First-principles data

Formula	Symmetry	Case	Functional	Remark	IP [eV]	observed
monoclinic Ba₂HPPd	P2₁/m	(010) facet, 8.8 Å film	AM05	-	2.18	-
monoclinic Br₅SbSr₄	C2/m	(010) facet, 6.9 Å film	r2SCAN meta-GGA	-	3.32	-
orthorhombic F₅KZr	Immm	(001) facet, 13.7 Å film	DFT (PBEsol)	-	9.33	-
monoclinic Al₅As₃P₂	C2	(100) facet, 4.4 Å film	BEEF-vdW	-	5.00	-
Rb2MgHF3	Immm	(100) surface, 4.0 Å film	r2SCAN meta-GGA	-	4.60	-
tetragonal tin monosulfide (SnS)	P4/nmm	(001) facet, 11.5 Å film	DFT-LDA	-	4.55	SnS (Pnma): ionisation energy 4.71 eV (single crystal, 300 K, XPS)
O₈P₂W	-	Si substituting for P (Si(P)) in a sheet, 1 in 6	HISS	doubtful	11.83	-
Sb2OS2	Cmc21	(110) surface, 11.1 Å film	HSE06 hybrid DFT	-	6.07	-